Calculated properties

Within r²SCAN, Al2B [P-3m1, no. 164] is found to have a formation energy of 0.02 eV/atom. CuNbRu2W2 [P4mm, no. 99] was studied in r²SCAN, where its formation energy equals 0.13 eV/atom. Within MACE-MPA-0 (machine-learned potential), Y3AuZn2 [P4/mmm] is found to have a formation energy of -0.54 eV/atom. Within SCAN, GaInMo2O6 [Pm, no. 6] (remark: doubtful: it includes the strain energy of another functional's geometry) is found to have a formation energy of -1.64 eV/atom.